Calculated properties

- Y-Mg-Al compound YMgAl4 (space group F-43m, cubic): LDA density of states within about 0.2 eV of the Fermi energy 0.718 states/eV per atom
- hcp Ru (space group P63/mmc): LDA density of states within about 0.2 eV of the Fermi energy 0.809 states/eV per atom